Calculated properties

CaBe2Ge2-type PrNi$_2$As$_2$ / r²SCAN (remark: 4f levels left out) / theoretical electronic band gap 0.00 eV
RbBe$_2$AsH$_2$ (space group Cmcm, No. 63) / HSE / theoretical electronic band gap 3.09 eV
TaSe$_3$ (space group P2$_1$/m, No. 11) / HSE / theoretical electronic band gap 0.00 eV
CaYPt$_2$In$_4$ (space group Amm2, No. 38) / r²SCAN / theoretical electronic band gap 0.00 eV